DFT results

* monoclinic CuCF6 (P21): r²SCAN+rVV10 net spin moment 0.0 μB per atom
* orthorhombic Mg3VO4 (Cmmm): r2SCAN elastic shear modulus 126 GPa, Young's modulus (Y) 304 GPa
* Sc2Si (Pnma): r2SCAN maximum on-site magnetic moment 0.49 Bohr magnetons, μ_0M 0.35 T, absolute value of the spin polarization at E_F 13 %, ferromagnetic stabilization energy relative to the lowest competing magnetic order 27 meV per magnetic atom
* orthorhombic BaSb2Te4 (Pnma), treated as non-magnetic: HSEsol computed direct band gap 0.69 eV, calculated density 6.21 g/cm^3
* Co2AlSi2 (P-3m1): r2SCAN ΔH_f -0.5 eV atom⁻¹
* orthorhombic Cu3Zn3In (Pmmm): r2SCAN ΔH_f -0.1 eV atom⁻¹
* triclinic SnNb2O5 (P1): r²SCAN+rVV10 maximum on-site magnetic moment 0.06 Bohr magnetons, μ_0M 0.00 T, absolute value of the spin polarization at E_F 65 %, ferromagnetic stabilization energy relative to the lowest competing magnetic order 7 meV per magnetic atom
* orthorhombic Ho2Cu2O5 (Pna21): HSE06 (remark: 4f levels left out) computed electronic band gap 3.6 eV